DFT results

| crystal | method | remark | static dielectric constant |
|---|---|---|---|
| amorphous Si26.1Al7.6Zr4.2O42.9N19.3 | DFT (r2SCAN) | a learned potential made the glass | 7.79 |
| amorphous Zr19.1Al12.6Hf4.5Y4.5O32.7N26.7 | DFT (r2SCAN) | a learned potential made the glass | 20.9 |
| amorphous Si11.1Sr10.3B9.2Ti7.7O61.7 | DFT (r2SCAN) | a learned potential made the glass | 9.09 |
| amorphous SiN0.282 (mass density 2.442 g cm⁻³) | DFT (r2SCAN) | a learned potential made the glass | 14.3 |
| amorphous In16.9Ga13Sn8.4O61.7 | DFT (r2SCAN) | a learned potential made the glass | 14.7 |
| amorphous Ta21.4La10.1O68.6 | DFT (r2SCAN) | a learned potential made the glass | 18.9 |
| amorphous Si25.8Ba6Ge3.5O64.7 | DFT (r2SCAN) | a learned potential made the glass | 6.35 |
| amorphous Si50Ca26Y24 oxynitride with 47% N | DFT (r2SCAN) | a learned potential made the glass | 11.9 |
| amorphous Si25.9Na4.3Mg2.9P2.9O64 | DFT (r2SCAN) | a learned potential made the glass | 4.73 |
| amorphous Hf16.2Al11.3Si7.7O64.8 | DFT (r2SCAN) | a learned potential made the glass | 12.2 |
| amorphous Sn14Al13.2Zn9.7Si1.9O61.2 | DFT (r2SCAN) | a learned potential made the glass | 11.9 |
| amorphous GeTeSe (atomic ratio Ge:Te:Se = 32:10:58) | DFT (r2SCAN) | a learned potential made the glass | 9.95 |
| amorphous GeAsSe (atomic ratio Ge:As:Se = 27:22:51) | DFT (r2SCAN) | a learned potential made the glass | 11.7 |
| amorphous GeAsTe (atomic ratio Ge:As:Te = 9:9:82) | DFT (r2SCAN) | a learned potential made the glass | 32.6 |
| amorphous Si:H (54 at.% Si and 46 at.% H, mass density 2.156 g cm⁻³) | DFT (r2SCAN) | a learned potential made the glass | 12.8 |
| amorphous Si24.9La10.2O65 | DFT (r2SCAN) | a learned potential made the glass | 9.60 |
| amorphous Ta14.5Hf9.3Ti3.7Zr3.4O69.1 | DFT (r2SCAN) | a learned potential made the glass | 18.4 |
| amorphous Si30.8Ca3.8O65.4 | DFT (r2SCAN) | a learned potential made the glass | 5.01 |
| amorphous Ti51Sr42Ta7 oxide | DFT (r2SCAN) | a learned potential made the glass | 17.8 |
| amorphous Si9Ge4Te20.3O66.7 | DFT (r2SCAN) | a learned potential made the glass | 12.9 |
| amorphous Sn19.9Ge8.7Zn3.5Al2.8O65 | DFT (r2SCAN) | a learned potential made the glass | 12.4 |
| amorphous SnGeSbSe (atomic ratio Sn:Ge:Sb:Se = 10:10:22:58) | DFT (r2SCAN) | a learned potential made the glass | 28.3 |
| amorphous Al14.3Zr14.3Ga6.2Ti1.8O63.2 | DFT (r2SCAN) | a learned potential made the glass | 16.3 |
| amorphous La25.4Hf15.6O38.3N20.6 | DFT (r2SCAN) | a learned potential made the glass | 23.4 |
| amorphous Si:H (82 at.% Si and 18 at.% H, mass density 2.229 g cm⁻³) | DFT (r2SCAN) | a learned potential made the glass | 13.3 |
| amorphous Sn24.3Ga10.9O64.9 | DFT (r2SCAN) | a learned potential made the glass | 14.4 |
| amorphous B19.6Na11.9Si11.1O57.4 | DFT (r2SCAN) | a learned potential made the glass | 5.17 |
| amorphous GeSbTeS (atomic ratio Ge:Sb:Te:S = 25:5:53:17) | DFT (r2SCAN) | a learned potential made the glass | 21.5 |
| amorphous Al15.5B8.3P7.9Si4.3O64 | DFT (r2SCAN) | a learned potential made the glass | 4.73 |
| amorphous Hf19.6Al8.4Ta5.7O66.2 | DFT (r2SCAN) | a learned potential made the glass | 16.4 |
| amorphous Si59Mg30Y6B5 oxide | DFT (r2SCAN) | a learned potential made the glass | 6.70 |
| amorphous Si$_{0.38}$Al$_{0.37}$Zr$_{0.25}$O$_x$N$_y$ (N/(N+O) = 0.33) | DFT (r2SCAN) | a learned potential made the glass | 11.8 |